Computed values

rigid-ion Morse (force field) gives a (100)-oriented surface of titania(B) (C2/m) (t_film = 11.6 Å) (remark: doubtful: the cell's symmetry or starting geometry may have kept it from a lower structure) a surface energy per unit area of 1.1 J m-2. Experiment gives TiO2 (rutile, P42/mnm) a mean surface energy of 2.2 J/m² (surface enthalpy). PBE+D3(BJ) predicts that BiSbSeTe2 (C2/m) has a lattice parameter a of 19.84 Å, a lattice parameter b of 4.243 Å, a length of lattice vector c of 7.357 Å, a mass per unit volume of 7.188 g/cc, a mean nearest-neighbor separation of 2.997 Å and a β (conventional cell) of 97.09 deg. DFT-PBEsol predicts that a (110)-oriented surface of HfGeTe4 (Cmc2_1) (t_film = 7.7 Å) has a mean nearest-neighbor separation of 2.711 Å, a vertical distance between the film's topmost and bottommost nuclei of 7.501 Å and a shortest interatomic distance of 2.574 Å. rev-vdW-DF2 predicts that a phosphorus substitutional on carbon in δ-tungsten monocarbide (+0.5% biaxial strain in the (0001) plane, 1/18 doping) has a density of states within about 0.4 eV of the Fermi energy of 0.137 states/eV per atom.